Computed values

PBEsol ΔSCF on r2SCAN geometries predicts that Sb_Al in rhombohedral AlLaO3 (charge 0, atom: Sb with 6 O at 2.08 to 2.18 Å, part of the defect) (remark: such values missed their lab check, which had only other elements) has a Sb 3d binding energy minus that of antimony substituting for aluminum in charge state +2 of -1.75 eV. r2SCAN ΔSCF gives S on Ge's site next to Sb on Ge's site in diamond-cubic Ge in Fd-3m (at the measured lattice, charge +1, atom: Sb with 3 Ge at 2.61 to 2.62 Å and 1 S at 3.31 Å, part of the defect) (remark: such values missed their lab check, which had only other elements; one k-point can split like atoms by about 0.3 eV) a Sb 3d binding energy minus that of antimony substituting for germanium in charge state +1 of -0.81 eV, an initial-state Sb 3d binding-energy shift with respect to the Sb_Ge defect with charge +1 of -0.86 eV and a final-state screening term in ΔE_B(Sb 3d) relative to Sb_Ge(q = +1) of 0.05 eV. r2SCAN ΔSCF predicts that S_Sb in GaSb (charge +1, atom: Sb with 4 Ga at 2.65 to 2.68 Å, 4.3 Å from the defect) (remark: such values missed their lab check, which had only other elements; one k-point can split like atoms by about 0.3 eV) has a Sb 3d core-electron binding energy shift (ΔCEBE) relative to the pristine lattice of 0.21 eV, an initial-state contribution to the Sb 3d core-level shift relative to the perfect crystal of 0.22 eV and a screening contribution to the Sb 3d binding-energy shift with respect to the pristine crystal of -0.01 eV.